Calculated properties

## InGaZnO4 in a low-density amorphous state at 5.53 g/cm³, O atom (bonded to 1 Ga and 3 Zn; to 1 In, 1 Ga and 2 Zn without the defect; 2.19 Å from the defect) at an O vacancy holding one H (charge -1; as H on metal; the missing O was bonded to 1 In, 2 Ga and 1 Zn; nearest metals Ga at 1.8 Å, In at 2.5 Å, Ga at 2.5 Å, Zn at 2.7 Å and Zn at 2.9 Å)
HSE06 on r2SCAN geometries results
remark: such values missed their lab check; a learned potential made the glass; it may ionize in a larger cell; metals trap two of the electrons, and in HSE06 such forms are almost never as stable as charge +1; includes a lasting rearrangement of the glass
¹⁷O NMR quadrupolar coupling parameter C_Q: 3.52 MHz